* Sn2MgLa6S14 (P3, No. 143): DFT (r2SCAN) (remark: without LO-TO splitting) highest Γ-point phonon frequency 395 cm-1
* Cs2ZrCl6 (Fm-3m): r2SCAN+rVV10 (remark: without LO-TO splitting) highest Γ-point phonon frequency 324 cm-1
* TlBr2 (Pnna): r2SCAN+rVV10 (remark: without LO-TO splitting) highest Γ-point phonon frequency 201 cm-1
* MgCuBiS3 (P21/m, No. 11): DFT (r2SCAN) (remark: has imaginary modes; without LO-TO splitting) highest Γ-point phonon frequency 321 cm-1
* Ba2SiTe2Se2 (P21/m, No. 11): r2SCAN+rVV10 (remark: without LO-TO splitting) highest Γ-point phonon frequency 411 cm-1
* nchwaningite (Mn2SiO3(OH)2·H2O): r2SCAN+U+rVV10 (remark: without LO-TO splitting) highest Γ-point phonon frequency 3718 cm-1
* InGd3O6 (R-3, No. 148): DFT (r2SCAN) (remark: without LO-TO splitting) highest Γ-point phonon frequency 593 cm-1
* ZrMnS3 (P21/m, No. 11): DFT (r2SCAN) (remark: without LO-TO splitting) highest Γ-point phonon frequency 362 cm-1
* LaCrGe3 (P63/mmc): DFT (r2SCAN) (remark: without LO-TO splitting) highest Γ-point phonon frequency 275 cm-1
* AgYSrTe3 (P21/m, No. 11): r2SCAN+rVV10 (remark: without LO-TO splitting) highest Γ-point phonon frequency 180 cm-1
* TiCr2Sr3O9 (C2, No. 5): r2SCAN+U (remark: without LO-TO splitting) highest Γ-point phonon frequency 815 cm-1
* SrPbSiO4 (P212121): DFT (r2SCAN) (remark: without LO-TO splitting) highest Γ-point phonon frequency 957 cm-1
* PdMnBi2O6 (R3, No. 146): r2SCAN+U (remark: without LO-TO splitting) highest Γ-point phonon frequency 534 cm-1
* Ca2AsI (R-3m, No. 166): r2SCAN+rVV10 (remark: without LO-TO splitting) highest Γ-point phonon frequency 237 cm-1
* Ti3Ge (I-4, No. 82): DFT (r2SCAN) (remark: without LO-TO splitting) highest Γ-point phonon frequency 309 cm-1
* CuGeON (Pmc21, No. 26): DFT (r2SCAN) (remark: without LO-TO splitting) highest Γ-point phonon frequency 903 cm-1
* SnCr2SrO6 (R3, No. 146): r2SCAN+U (remark: without LO-TO splitting) highest Γ-point phonon frequency 700 cm-1
* Ti7AlN8 (Fm-3m, No. 225): DFT (r2SCAN) (remark: has imaginary modes; without LO-TO splitting) highest Γ-point phonon frequency 634 cm-1
* Li2Al2Si3O10·2H2O (Fdd2): DFT (r2SCAN) (remark: without LO-TO splitting) highest Γ-point phonon frequency 3736 cm-1
* AgGeSbO5 (C2/c, No. 15): DFT (r2SCAN) (remark: without LO-TO splitting) highest Γ-point phonon frequency 864 cm-1
* LaAgOSe (P4/nmm): DFT (r2SCAN) (remark: without LO-TO splitting) highest Γ-point phonon frequency 436 cm-1
* Nb2V2C3 (C2/m): DFT (r2SCAN) (remark: without LO-TO splitting) highest Γ-point phonon frequency 711 cm-1
* MnLiBO3 (P-6, No. 174): r2SCAN+U (remark: without LO-TO splitting) highest Γ-point phonon frequency 1341 cm-1
* V2Sr3O6 (P-1, No. 2): r2SCAN+U (remark: without LO-TO splitting) highest Γ-point phonon frequency 627 cm-1